Computed values

According to HSE06@PBE, PbZnSe2 (P3m1) has a computed smallest direct gap of 1.829 eV.